Formula & System & Theory & Remark & Result \\
\hline
a-SiO₂ with an OH site density of 4.1 sites/nm² & reaction O-H* + Ru(EtCp)2 → O-Ru(EtCp)* + EtCpH (Ru(EtCp)2 = bis(ethylcyclopentadienyl)ruthenium) at a full inhibitor layer of butyl(dimethylamino)dimethylsilane (bound by SiMe2(nBu)(NMe2) + H* → SiC6H15* + C2H7N; 2.1 per nm²), 1.45 nm² cell, gas at 10 Pa & transition-state theory on ωB97M-V//r²SCAN+rVV10 & not checked against measurements; an unconfirmed saddle; one patch of a glass that a learned potential made; the separated products may be too high; the slab has a lower form; with estimated vibrations & log10 of the site-normalised net rate (s⁻¹) at 150 °C, parallel reactions not considered -27.5; log10 of the site-normalised net rate (s⁻¹) at 250 °C, parallel reactions not considered -22.9; log10 of the site-normalised net rate (s⁻¹) at 350 °C, parallel reactions not considered -19.7 \\
bare Pt(111) & reaction Ru(tmm)(CO)3 → Ru(tmm)(CO)2* + CO* (Ru(tmm)(CO)3 = tricarbonyl(trimethylenemethane)ruthenium) at a full inhibitor layer of bis(dimethylamino)dimethylsilane (bound by SiMe2(NMe2)2 → SiC6H17N2* + ½ H2; 1.2 per nm²), less one molecule per cell,, 1.67 nm² cell, gas at 10 Pa & transition-state theory on r²SCAN+rVV10 & not checked against measurements; the product can fall back, so it assumes a further step that takes 1 s; with estimated vibrations & log10 of the site-normalised net rate (s⁻¹) at 150 °C, parallel reactions not considered 2.4; log10 of the site-normalised net rate (s⁻¹) at 250 °C, parallel reactions not considered 2.2; log10 of the site-normalised net rate (s⁻¹) at 350 °C, parallel reactions not considered 2.1 \\
amorphous HfO2 with 6.7 OH per nm² & reaction O-H* + Ru(EtCp)2 → O-Ru(EtCp)* + EtCpH (Ru(EtCp)2 = bis(ethylcyclopentadienyl)ruthenium) at a full inhibitor layer of 3-hexyne (bound by hexyne + H* → C6H11*; 2.5 per nm²), less one molecule per cell,, 1.19 nm² cell, gas at 10 Pa & transition-state theory on r²SCAN+rVV10 & not checked against measurements; crowded by its periodic images; from a constrained structure, not a true saddle; one patch of a glass that a learned potential made; with estimated vibrations & log10 of the site-normalised net rate (s⁻¹) at 150 °C, parallel reactions not considered -19.3; log10 of the site-normalised net rate (s⁻¹) at 250 °C, parallel reactions not considered -15.8; log10 of the site-normalised net rate (s⁻¹) at 350 °C, parallel reactions not considered -13.5 \\
clean Mo(110) surface & reaction HfCl4 → HfCl3* + Cl* at a full inhibitor layer of acetic acid (bound by AcOH → C2H3O* + O* + ½ H2; 3.9 per nm²), 1.54 nm² cell, gas at 10 Pa & transition-state theory on rev-vdW-DF2//r²SCAN+rVV10 & not checked against measurements; an upper limit; with estimated vibrations & log10 of the site-normalised net rate (s⁻¹) at 150 °C, parallel reactions not considered 4.2; log10 of the site-normalised net rate (s⁻¹) at 250 °C, parallel reactions not considered 4.1; log10 of the site-normalised net rate (s⁻¹) at 350 °C, parallel reactions not considered 2.2 \\
clean Ru(0001) surface & reaction [C5H6O2]H* + HfCp(NMe2)3 → [C5H6O2]Hf(C5H5)(NMe2)2* + HNMe2 (HfCp(NMe2)3 = (cyclopentadienyl)tris(dimethylamido)hafnium) at a full inhibitor layer of acetylacetone (enol) (bound by Hacac → C5H7O2* + ½ H2; 2.5 per nm²), less one molecule per cell,, 1.57 nm² cell, gas at 10 Pa & transition-state theory on optB88-vdW//r²SCAN+rVV10 & not checked against measurements; with estimated vibrations & log10 of the site-normalised net rate (s⁻¹) at 150 °C, parallel reactions not considered 4.1; log10 of the site-normalised net rate (s⁻¹) at 250 °C, parallel reactions not considered 3.5; log10 of the site-normalised net rate (s⁻¹) at 350 °C, parallel reactions not considered 1.9 \\
clean W(110) surface & reaction [C5H14NSi]* + Mo(NMe2)4 → NMe2* + [C5H14NSi]Mo(NMe2)3* (Mo(NMe2)4 = tetrakis(dimethylamido)molybdenum) at a full inhibitor layer of (dimethylamino)trimethylsilane (bound by SiMe3(NMe2) → SiC5H14N* + ½ H2; 2.0 per nm²), 1.48 nm² cell, gas at 10 Pa & transition-state theory on optB88-vdW//r²SCAN+rVV10 & not checked against measurements; with estimated vibrations & log10 of the site-normalised net rate (s⁻¹) at 150 °C, parallel reactions not considered -29.4; log10 of the site-normalised net rate (s⁻¹) at 250 °C, parallel reactions not considered -25.0; log10 of the site-normalised net rate (s⁻¹) at 350 °C, parallel reactions not considered -21.9 \\
bare TiN(100) & reaction MoO2Cl2 → MoO2Cl* + Cl* at a full inhibitor layer of trichloro(propyl)silane (bound by Si(nPr)Cl3 → SiC3H7Cl2* + Cl*; 1.7 per nm²), less one molecule per cell,, 1.78 nm² cell, gas at 10 Pa & transition-state theory on rev-vdW-DF2//r²SCAN+rVV10 & not checked against measurements; its electronic state is in doubt; the product can fall back, so it assumes a further step that takes 1 s; with estimated vibrations & log10 of the site-normalised net rate (s⁻¹) at 250 °C, parallel reactions not considered -8.3; log10 of the site-normalised net rate (s⁻¹) at 400 °C, parallel reactions not considered -6.2; log10 of the site-normalised net rate (s⁻¹) at 550 °C, parallel reactions not considered -4.9 \\
a-Al₂O₃ with an OH site density of 7.2 sites/nm² & reaction O-H* + MoCp2H2 → O-MoH2(C5H5)* + CpH (MoCp2H2 = bis(cyclopentadienyl)dihydridomolybdenum) at a full inhibitor layer of bis(dimethylamino)dimethylsilane (bound by SiMe2(NMe2)2 + H* → SiC4H12N* + C2H7N; 1.8 per nm²), 1.11 nm² cell, gas at 10 Pa & transition-state theory on HSE06-D3(BJ)//r²SCAN+rVV10 & not checked against measurements; one patch of a glass that a learned potential made; the slab has a lower form; with estimated vibrations & log10 of the site-normalised net rate (s⁻¹) at 150 °C, parallel reactions not considered -24.7; log10 of the site-normalised net rate (s⁻¹) at 250 °C, parallel reactions not considered -20.2; log10 of the site-normalised net rate (s⁻¹) at 350 °C, parallel reactions not considered -17.1 \\
clean Cu(111) surface & reaction Hf(NO3)4 → HfN4O12* (with its ring open) at a full inhibitor layer of acetylacetone (enol) (bound by Hacac → C5H7O2* + ½ H2; 2.7 per nm²), less one molecule per cell,, 1.48 nm² cell, gas at 10 Pa & transition-state theory on rev-vdW-DF2//r²SCAN+rVV10 & not checked against measurements; an upper limit; with estimated vibrations & log10 of the site-normalised net rate (s⁻¹) at 150 °C, parallel reactions not considered 4.1; log10 of the site-normalised net rate (s⁻¹) at 250 °C, parallel reactions not considered 4.0; log10 of the site-normalised net rate (s⁻¹) at 350 °C, parallel reactions not considered 4.0 \\
a-Ta₂O₅ with an OH site density of 4.7 sites/nm² & reaction [C4H9S]* + HfCl4 → Cl* + [C4H9S]HfCl3 at a full inhibitor layer of butanethiol (bound by BuSH + OH* → C4H9S* + H2O; 3.1 per nm²), 1.27 nm² cell, gas at 10 Pa & transition-state theory on optB88-vdW//r²SCAN+rVV10 & not checked against measurements; a lower path may exist; from a constrained structure, not a true saddle; in the adsorbed product the ligand only bridges to the surface; one patch of a glass that a learned potential made; the product can fall back, so it assumes a further step that takes 1 s; the products lie above the transition state; the slab has a lower form; the top may be a constrained point on the way into the layer; with estimated vibrations & log10 of the site-normalised net rate (s⁻¹) at 150 °C, parallel reactions not considered -5.4; log10 of the site-normalised net rate (s⁻¹) at 250 °C, parallel reactions not considered -2.9; log10 of the site-normalised net rate (s⁻¹) at 350 °C, parallel reactions not considered -1.1 \\
amorphous Si₃N₄, surface groups: 4.3 NH₂/nm² + 4.3 NH/nm² & reaction C2F3O2* + H* → CF3COOH at a full inhibitor layer of CF3COOH (bound by CF3COOH + NH2* → C2O2F3* + NH3; 3.4 per nm²), 1.16 nm² cell & transition-state theory on r²SCAN+rVV10 & this method missed its lab check on layers' densities and losses; its edge-sharing tetrahedra may be unusually reactive; no saddle was found; one patch of a glass that a learned potential made; the loss may only thin the layer; the slab has a lower form; with estimated vibrations & log10 of the site-normalised net rate (s⁻¹) at 150 °C, parallel reactions not considered -27.5; log10 of the site-normalised net rate (s⁻¹) at 250 °C, parallel reactions not considered -18.8; log10 of the site-normalised net rate (s⁻¹) at 350 °C, parallel reactions not considered -13.0; log10 of the site-normalised net rate (s⁻¹) at 450 °C, parallel reactions not considered -8.8 \\
a-TiO₂ with an OH site density of 4.1 sites/nm² & reaction MoF6 → MoF5* + F*, 1.46 nm² cell, gas at 10 Pa & transition-state theory on HSE06-D3(BJ)//r²SCAN+rVV10 & r2SCAN+rVV10 missed its lab check on sticking probabilities; a lower path may exist; one patch of a glass that a learned potential made; the product can fall back, so it assumes a further step that takes 1 s & log10 of the site-normalised net rate (s⁻¹) at 150 °C, parallel reactions not considered 3.6; log10 of the site-normalised net rate (s⁻¹) at 250 °C, parallel reactions not considered 0.7; log10 of the site-normalised net rate (s⁻¹) at 350 °C, parallel reactions not considered -1.4; log10 of the site-normalised net rate (s⁻¹) at 450 °C, parallel reactions not considered -2.9 \\